DFT results

bond-order (force field) predicts that CdZnTe2 (R3m) (-2% biaxial strain in the (0001) plane) has an energy difference ΔE with respect to the unstrained lattice of 5.088 meV per atom and an average in-plane stress (tensile positive) of -1.412 GPa. MACE-MPA-0 (machine-learned potential) predicts that beta-quartz O2Si (-1.2% uniaxial deformation along [0001]) has an energy difference ΔE with respect to the unstrained lattice of 0.649 meV per atom and a σ (uniaxial, tension positive) of -1.210 GPa. r²SCAN predicts that As3B7Sb4 (R3, no. 146) (-3.6% (0001) biaxial strain, out-of-plane dimension fixed) (remark: doubtful: two programs disagree under PBEsol) has an energy difference ΔE with respect to the unstrained lattice of 45.97 meV per atom. PET-OMat-S (machine-learned potential) predicts that CoCu2Ni3 (P3m1, no. 156) (ε = +2.4% along [11-20], all other strain components zero) has an energy difference ΔE with respect to the unstrained lattice of 5.739 meV per atom and a σ (uniaxial, tension positive) of 6.659 GPa. HSE06 gives AgIn2Zn (R-3m, no. 166) (biaxial ε∥ = +2.4%, (0001) plane) an energy difference ΔE with respect to the unstrained lattice of 7.693 meV per atom and an average in-plane stress (tensile positive) of 2.163 GPa. PET-MAD-S 1.6 (machine-learned potential) predicts that HfPdSi (Pnma) (+1.5% biaxial strain in the (001) plane) has an energy difference ΔE with respect to the unstrained lattice of 6.628 meV per atom and an average in-plane stress (tensile positive) of 4.328 GPa. PBEsol predicts that AgCu3Te4Ti (I222, no. 23) (-2.4% (001) biaxial strain, out-of-plane dimension fixed) has an energy difference ΔE with respect to the unstrained lattice of 12.31 meV per atom and an average in-plane stress (tensile positive) of -3.510 GPa. SevenNet-l3i5 (machine-learned potential) predicts that Mo3Ti4 (C2/m, no. 12) (biaxial ε∥ = -1.5%, (100) plane) has an energy difference ΔE with respect to the unstrained lattice of 3.207 meV per atom and an average in-plane stress (tensile positive) of -2.238 GPa. PBEsol predicts that La2Pd4Al3Si (P-4m2) (+1.6% biaxial strain in the (100) plane) has an energy difference ΔE with respect to the unstrained lattice of 4.822 meV per atom and an average in-plane stress (tensile positive) of 2.615 GPa. PET-OMat-S (machine-learned potential) predicts that BFe2Ni (I-4, no. 82) (-0.5% uniaxial deformation along [001]) has an energy difference ΔE with respect to the unstrained lattice of 0.212 meV per atom and a σ (uniaxial, tension positive) of -1.437 GPa. PET-MAD-S 1.6+D3(BJ) (machine-learned potential) predicts that Cd2Cu4Ge2SSeTe6 (Cm, no. 8) (biaxial ε∥ = +1.5%, (001) plane) has an energy difference ΔE with respect to the unstrained lattice of 3.431 meV per atom and an average in-plane stress (tensile positive) of 1.367 GPa. Stillinger-Weber (force field) gives Cd5Hg2STe6 (Cm, no. 8) (+2.4% (001) biaxial strain, out-of-plane dimension fixed) an energy difference ΔE with respect to the unstrained lattice of 11.52 meV per atom and an average in-plane stress (tensile positive) of 2.272 GPa.